Task: estimate the DFT-PBEsol result for TiHf2NbC2 (Pm, No. 6).
Answer: formation energy -0.65 eV atom⁻¹

Q: What does hybrid DFT (HSE06) give for Ba4NiZn (P4/mmm, No. 123)?
A: The formation energy is 0.02 eV atom⁻¹.

Q: What does optB86b-vdW give for PdTeSe (P3m1)?
A: The formation energy is -0.32 eV atom⁻¹.

Q: What does rVV10 give for NbWSe2Te2 (P3m1, No. 156)?
A: The formation energy is -0.37 eV atom⁻¹.

Q: What does TM give for V2PdN (R-3m)?
A: The formation energy is -0.73 eV atom⁻¹.

Q: What does hybrid DFT (HSE06) give for Ag4Se3 (I4_1/amd, No. 141)?
A: The formation energy is -0.01 eV atom⁻¹.

Task: estimate the DFT-PBEsol result for ordered In0.6Al0.4N (I-4m2, No. 119).
Answer: formation energy -0.52 eV atom⁻¹

Task: estimate the DFT-PBEsol result for V3C2Si (P6_3/mmc, No. 194).
Answer: formation energy -0.60 eV atom⁻¹

Task: estimate the TM result for TaRu3 (Pm-3m, No. 221).
Answer: formation energy -0.18 eV atom⁻¹

Task: estimate the hybrid DFT (HSE06) result for Ba2Cu3O5 (Cmmm, No. 65).
Answer: formation energy -1.34 eV atom⁻¹

Q: What does DFT (r2SCAN) give for Cd4Hg2S3Te3 (Cm, No. 8)?
A: The formation energy is -0.48 eV atom⁻¹.

Q: What does optB88-vdW give for ordered Sr0.5Ca0.5Cd2Se3 (C2, No. 5) (remark: doubtful: it includes the strain energy of another functional's geometry)?
A: The formation energy is -1.04 eV atom⁻¹.

Q: What does RPA@r2SCAN give for CaInGeH (P3m1, No. 156)?
A: The formation energy is -0.31 eV atom⁻¹.

Task: estimate the AM05 result for Ti2Ga3B (Imm2, No. 44) (remark: doubtful: it includes the strain energy of another functional's geometry).
Answer: formation energy -0.22 eV atom⁻¹

Task: estimate the DFT (LDA) result for Hf2Ta3NbC6 (P-3m1) (remark: doubtful: it includes the strain energy of another functional's geometry).
Answer: formation energy -0.81 eV atom⁻¹

Q: What does DFT-PBEsol give for TiGe3O8 (P2/m)?
A: The formation energy is -2.09 eV atom⁻¹.